DFT results

chlorine migration along a Σ5 [001](310) symmetric tilt grain boundary of bcc-W by r²SCAN (remark: this method missed its lab check) => migration barrier of the Cl interstitial or interstitialcy (along [001]) 1.06 eV, migration barrier of the Cl interstitial or interstitialcy (along [1-30]) 1.06 eV
Cl diffusion along the Σ9 (221)[1-10] STGB in fcc Cu by RPBE (remark: the same calculation in r2SCAN missed its lab check; may depend on the cell's width) => migration barrier of the Cl interstitial or interstitialcy (along [1-10]) 0.34 eV